monoclinic BaO$_{3}$Te (P2$_{1}$/m) / r2SCAN / effective mass of electrons 2.20 m₀